Simulation summary

At the r²SCAN level, N on Si's site near the interface of pseudomorphic Si0.75Ge0.25 on Si(001) (7.2 Å into the Si from interface 1, at a site bonded to 4 Si) (remark: one site in one model; the same calculation in HSE06 missed its lab check) shows a (0/-1) charge transition level above the VBM of Si<sub>0.75</sub>Ge<sub>0.25</sub> of 0.41 eV.